{"compound": "Ga2Ta4C", "space_group": "Pbam, #55", "method": "DFT-HSE06", "density of states within about 0.4 eV of the Fermi level [states/eV per atom]": 0.332}
{"compound": "LaPd2Al4Si", "space_group": "P4/nmm", "system": "neutral Si vacancy, 32-atom cell", "method": "DFT-r2SCAN", "density of states within about 0.4 eV of the Fermi level [states/eV per atom]": 0.360}